Calculated properties

With PET-OMAD-S (machine-learned potential), we obtain for Cd5ZnS5Se (space group P2) a cell volume per atom of 24.2 A^3/atom.